r²SCAN on HSE06 geometries predicts that F on O's site next to Ga on Mg's site in MgO [Fm-3m] (charge +1, spin 1/2, about C4v symmetry, nucleus: F with 5 Mg at 1.95 to 2.21 Å, part of the defect, 2.55 Å from the atom with the most spin) (remark: this charge is never the stable one; in a test radical the isotropic part was over 25% off the all-electron value) has an isotropic ¹⁹F hyperfine coupling constant of 1004 MHz and an anisotropic hf coupling A_aniso of ¹⁹F (A∥ = A_iso + 2A_aniso) of 77.4 MHz.